[HSE06] orthorhombic Sc₂Ni₂Ge (Immm, No. 71): lowest zone-centre optic mode frequency (negative when imaginary) = 120.2 cm⁻¹
[r²SCAN] rhombohedral ordered In₀.₂Ga₀.₈P₀.₄As₀.₆ (R3m, No. 160): lowest zone-centre optic mode frequency (negative when imaginary) = 43.62 cm⁻¹
[HSE06] monoclinic Ca₅VO₆ (C2/m, No. 12), +2% uniaxial deformation along [010] (remark: not the ground state): lowest zone-centre optic mode frequency (negative when imaginary) = 180.1 cm⁻¹
[GFN1-xTB (tight binding)] orthorhombic ordered In₀.₈Al₀.₂N (Imm2, No. 44), +1.2% uniaxial deformation along [010]: lowest zone-centre optic mode frequency (negative when imaginary) = 61.52 cm⁻¹